TPSS gives W (space group No. 229) a density of states within about 0.2 eV of the Fermi energy of 0.447 states/eV per atom, a mean magnitude of the group velocity on the Fermi surface of 8.131 10⁵ m/s, a G_VRH of 162.0 GPa, a Hill Young's modulus E_H of 416.0 GPa, a stiffness matrix element C11 of 541.3 GPa and a stiffness matrix element C12 of 211.5 GPa. Experiment gives it a shear modulus of 148 GPa (drawn), a Young's modulus of 411 GPa (isotropic), a C11 of 522.4 GPa (bcc, 298 K) and a C12 of 198 GPa (bcc, single crystal, 298 K).